With rMS-RPBEl, we obtain for Nb1 Ni2 Ti1 Zn2 (P-3m1) (+2% strain applied along the [1-100] axis) a DOS near EF (about ±0.2 eV) of 0.436 states/eV per atom. Calculations on ordered RuNiGe0.5Si0.5 (P4mm) with r²SCAN yield a DOS near EF (about ±0.2 eV) of 0.503 states/eV per atom, a spin polarization P close to the Fermi level of -40.18 % and a max. atomic spin moment ms of 1.165 μ_B. Calculations on Mg3Y (Pm-3m) with WC yield a DOS near EF (about ±0.2 eV) of 0.900 states/eV per atom and an average Fermi velocity of 4.377 10⁵ m/s. With HSE06, we obtain for Al3 Cu2 Ni1 Zr3 (P-62m) a DOS near EF (about ±0.2 eV) of 0.293 states/eV per atom, a Hill-averaged shear modulus GH of 76.99 GPa, a VRH-averaged elastic modulus E of 193.7 GPa, an elastic stiffness constant C11 of 221.3 GPa, an elastic stiffness constant C12 of 81.00 GPa and an elastic stiffness constant C13 of 102.3 GPa. With r²SCAN, we obtain for N3 Ti4 (I4/mmm) a DOS near EF (about ±0.2 eV) of 0.527 states/eV per atom. With PBEsol+SOC, we obtain for AgFeSb (P4/nmm) a DOS near EF (about ±0.2 eV) of 0.569 states/eV per atom, a max. atomic spin moment ms of 2.540 μ_B and a magnitude of the largest atomic orbital magnetic moment of 0.098 μ_B. With mTASK, we obtain for SiSn (R-3m) a DOS near EF (about ±0.2 eV) of 0.133 states/eV per atom. With HSE06, we obtain for BaPt2In2 (I4/mmm) a DOS near EF (about ±0.2 eV) of 0.488 states/eV per atom. Calculations on Ni3Co2Cu (P-3m1) (on the lattice of Ti3Co2Cu) with r²SCAN+rVV10 yield a DOS near EF (about ±0.2 eV) of 1.300 states/eV per atom, a spin polarization P close to the Fermi level of -73.31 % and a max. atomic spin moment ms of 2.202 μ_B. Calculations on Mg1 Rh2 Y2 (Immm) with r²SCAN+SOC yield a DOS near EF (about ±0.2 eV) of 0.503 states/eV per atom. With WC, we obtain for Hf1 Ni1 (Cmcm) (keeping the HfPd lattice) a DOS near EF (about ±0.2 eV) of 0.723 states/eV per atom and an average Fermi velocity of 2.959 10⁵ m/s. With r²SCAN, we obtain for TiSTe (P-6m2) (at 4.5 GPa) a DOS near EF (about ±0.2 eV) of 0.680 states/eV per atom, a spin polarization P close to the Fermi level of 30.43 % and a max. atomic spin moment ms of 0.180 μ_B. With r²SCAN, we obtain for YCu5Sb (P4/mmm) (on the lattice of YPd5Sb) a DOS near EF (about ±0.2 eV) of 0.492 states/eV per atom. Calculations on HfZn3 (P4/mmm) with r²SCAN+SOC yield a DOS near EF (about ±0.2 eV) of 0.401 states/eV per atom. With r²SCAN, we obtain for C1 Fe1 Y2 Zn1 (P4/mmm) (+2.4% strain applied along the [110] axis) a DOS near EF (about ±0.2 eV) of 0.409 states/eV per atom, a strain-induced change in total energy of 3.637 meV atom⁻¹ and a uniaxial normal stress (compression negative) of 2.734 GPa. With r²SCAN, we obtain for Mg1 N1 Zr3 (Pmmm) (-1.2% (100) biaxial strain) a DOS near EF (about ±0.2 eV) of 0.484 states/eV per atom, a strain-induced change in total energy of 4.317 meV atom⁻¹ and a direction-averaged in-plane stress σip (positive for tension) of -3.085 GPa. With rev-vdW-DF2, we obtain for In1 Sn2 (Pnnm) a DOS near EF (about ±0.2 eV) of 0.586 states/eV per atom. Calculations on Nb1 W2 (Cmcm) with HSE06 yield a DOS near EF (about ±0.2 eV) of 0.361 states/eV per atom. With optB86b-vdW, we obtain for 1T-MnSe2 (P-3m1) (+2.25% biaxial strain in the (0001) plane) a DOS near EF (about ±0.2 eV) of 0.613 states/eV per atom, an average Fermi velocity of 2.763 10⁵ m/s, a spin polarization P close to the Fermi level of -25.72 %, a max. atomic spin moment ms of 2.923 μ_B, a strain-induced change in total energy of 3.765 meV atom⁻¹ and a direction-averaged in-plane stress σip (positive for tension) of 1.351 GPa. Experiment gives unstrained MnSe2 (cubic, Pa-3) an ordered moment of 5 μB (for Mn, 4.2 K). Calculations on Cu1 La2 Pd1 Zn4 (Amm2) with HSE06 yield a DOS near EF (about ±0.2 eV) of 0.328 states/eV per atom. Calculations on Ti3Rh (Pm-3n) (on the lattice of Ti3Au) with GGA-PBEsol yield a DOS near EF (about ±0.2 eV) of 1.542 states/eV per atom. Calculations on Al4 Ge2 La1 Ni1 (R-3m) with AM05 yield a DOS near EF (about ±0.2 eV) of 0.238 states/eV per atom. Calculations on Cu3Au-type Pt3Sn with GGA-PBEsol yield a DOS near EF (about ±0.2 eV) of 0.306 states/eV per atom and an average Fermi velocity of 3.082 10⁵ m/s. Calculations on Al2 Fe1 Mn1 (Fm-3m) with MS1 yield a DOS near EF (about ±0.2 eV) of 0.579 states/eV per atom, an average Fermi velocity of 4.763 10⁵ m/s, a spin polarization P close to the Fermi level of -47.26 % and a max. atomic spin moment ms of 3.416 μ_B.